transition-state theory on rev-vdW-DF2//r²SCAN+rVV10 (no better than guessing on published processes) gives the initial uptake of RuO4 after the inhibitor 1,3-dimethylimidazol-2-ylidene (100 Pa; a layer with a one-molecule gap in each cell wherever it stays) on bare (100)-oriented TiN relative to amorphous Si₃N₄ with surface group densities of 4.3 nm⁻² for NH₂ and 4.3 nm⁻² for NH (under 10 Pa of precursor) (remark: this method missed its lab check on sticking probabilities; first steps on ideal surfaces, not a film's selectivity; one patch of a glass that a learned potential made; the slab has a lower form; this approach missed its lab check on selectivity; uptake on TiN(100) may be too high) a lg of the uptake rate on TiN(100) relative to that on Si₃N₄, at 150 °C of 9.5 and a lg of the uptake rate on TiN(100) relative to that on Si₃N₄, at 250 °C of 9.0.